Simulation summary

| formula | space group | case | theory | remark | ΔE_sub [eV] |
|---|---|---|---|---|---|
| Hf2TiSiO8 | I-4m2 | Al substituting for Si, 1 in 4 | HSE06 | doubtful: it includes the strain energy of another functional's geometry | 3.42 |